Calculated properties

Within r2SCAN, interstitial oxygen (O_i) diffusion in Ti5Si3 (P63/mcm, #193) (O at the maximum of the energy profile for [001] diffusion, neighboring 3 Ti) is found to have a d_min(O-Ti) of 1.92 Å, a distance from O to the nearest ideal Ti lattice site of 1.86 Å and an O jump distance of 2.56 Å.